Computed values

DD-PBE0 gives N on O's site in amorphous In-Ga oxide (In:Ga = 2:1) (at an O site originally bonded to Ga at 1.90 Å, In at 2.14 Å, In at 2.20 Å, In at 2.43 Å, Fermi level at the conduction band minimum, against ½N2 and ½O2) (remark: a learned potential made the glass; not checked against measurements, and a related check on crystals missed; one site in one model) an E_f (q = +1) of 5.76 eV and an E_f (q = -1) of 3.91 eV.

ωB97M-V//r2SCAN+rVV10 predicts that H2O on the clean bixbyite In2O3(111) surface (coverage 0.56 per nm², intact) has an adsorption energy, negative when adsorption is favourable of -0.95 eV.

rev-vdW-DF2 gives Ru(10-11) with an adlayer of H atoms (0.93 nm² cell) an eΦ at an adsorbate coverage of 17.3 per nm² of 5.32 eV, a mean atoms-in-molecules (Bader) net charge per adsorbate at 17.3 per square nanometre of -0.19 e, an eΦ at an adsorbate coverage of 22.7 per nm² of 5.20 eV, a mean atoms-in-molecules (Bader) net charge per adsorbate at 22.7 per square nanometre of -0.15 e, an eΦ at an adsorbate coverage of 23.8 per nm² of 5.10 eV and a mean atoms-in-molecules (Bader) net charge per adsorbate at 23.8 per square nanometre of -0.14 e.

CCSD(T)//ωB97X-D3(BJ) predicts that the Ru(CO)⁻ + NH3 channel of dissociative attachment to Ru(CO)(NH3) in the gas phase (remark: not checked against measurements; spin-contaminated) has a thermodynamic energy threshold E_thr at 0 K of -0.06 eV.